Pb₂Sc₄HfO₁₂ in P-1, triclinic by r2SCAN -> calculated energy band gap 2.31 eV
Bi2Si3O9 in P63/m by HSE06 -> calculated smallest direct band-gap energy Eg,dir 5.27 eV, bandgap calculated with spin–orbit coupling (SOC) 4.97 eV, mass per unit volume 5.45 g/cc, energy relative to the most stable decomposition products 6 meV atom⁻¹